compound; space group; method; average Na Bader charge [e]; average Fe Bader charge [e]; average Cl Bader charge [e]
NaFeCl14; P1; r2SCAN+rVV10; 0.90; 1.50; -0.17